Crystal	Symmetry	Case	Theory	Remark	Work function φ [eV]
TiMo8	C2/m	(100) surface, 18.0 Å film	LDA	-	3.91
HfFe4Ge2	P4_2/mnm	(100) surface, t_film = 6.9 Å	r2SCAN	-	4.55
LaPdIn2	-	(001) surface slab, about 11 Å thick, with tin in place of the outermost indium	HISS	-	4.44
WSnS4	-	Cr at the Sn position in a sheet, sublattice concentration 1/6	HSE06	-	6.08
TiNi4	I4/m	(110) surface, 11.9 Å film	MS1	-	4.31
UCuO4	P2_1/c	(010) surface, t_film = 9.9 Å	LDA	-	6.47
AgCu7	-	(100) surface slab, slab thickness of about 7 Å	HSE06	-	4.26
Y3FeAg	P21/m	(010) surface, 7.6 Å film	r2SCAN	-	2.73
HfSn2S3Se3	-	neutral S vacancy (next to 1 Hf and 2 Sn) in a sheet, 27 atoms per supercell	HSE06	doubtful	5.03
TiIrGe	Pnma	(010) surface, t_film = 3.9 Å	HSE06	-	4.53
Pd2Au6Al	-	(100) surface slab, thickness: approx. 14 Å, indexing: ordered cell, substitution: Pt for outermost Au	AM05	-	5.14
Pt4Zn3Ga	I4/mmm	(100) surface, t_film = 8.0 Å	PBEsol	-	4.83